First-principles data

crystal  system  method  remark  transition-state Mo–O bond length for the bond being broken [Å]  ν_imag of the transition state (magnitude, slab frozen) [cm⁻¹]  net Bader charge of the adsorbate at the transition state [e]  ΔZPE‡ (forward) [eV]
MoOCl4* → MoCl4* + O* on Mo3Si(110), Si-terminated, 5.9 CH3 nm⁻² precoverage  periodic surface cell of 1.35 square nanometres  rev-vdW-DF2  the layer rearranges into a higher form than its reference, and a lower one may exist  2.82  138  -2.40  -0.02